First-principles data

Al in place of Zr in a stack of (010) monoclinic ZrO2 between (001) TiN electrodes, in monoclinic ZrO2, 10.7 Å from the outermost electrode layer at interface 2, site with 7 O nearest neighbours, areal density 9.2×10¹³ cm⁻²; LAK (remark: one site in one model); formal charge state of the defect at the electrode's E_F: -1 e; electron transfer to the electrode from the defect (QTAIM/Bader), number of electrons: -0.34; aluminum Bader charge: 2.60 e
oxygen vacancy in TiN(001)/m-HfO2(010)/TiN(001) stack with oxygen content raised by 3.7 atoms per nm², in monoclinic HfO2, 4.7 Å from the outermost electrode layer at interface 1, site with 3 Hf nearest neighbours, areal density 9.4×10¹³ cm⁻²; LAK (remark: one site in one model; the charge is unsure); formal charge state of the defect at the electrode's E_F: 2 e